Calculated properties

Cs2MnH5F in I4mm, No. 107 / r2SCAN (remark: doubtful: it includes the strain energy of another functional's geometry) / energy of mixing ΔE_mix (reference states: Cs2MnF6 and Cs2MnH6, both in space group Fm-3m): -13.73 meV/atom
Cs2MnH3F3 in Fmm2, No. 42 / r2SCAN (remark: doubtful: it includes the strain energy of another functional's geometry) / energy of mixing ΔE_mix (reference states: Cs2MnF6 and Cs2MnH6, both in space group Fm-3m): -15.27 meV/atom